{"compound": "C4 Nb1 Ta3", "space_group": "Pm-3m, #221", "method": "DFT-LDA", "DOS(EF) [states/eV per atom]": 0.352}
{"compound": "Ga3 N7 Sc3 Y1", "space_group": "R3m, #160", "method": "PET-OMAD-S (machine-learned potential)", "cell volume per atom [A^3/atom]": 10.8}